DFT results

Crystal; Symmetry; System; Theory; Remark; Highest-frequency Γ mode without LO–TO splitting [cm-1]
monoclinic CsGaSe₂; #15; under 1.5 GPa pressure; r2SCAN; without LO-TO splitting; 294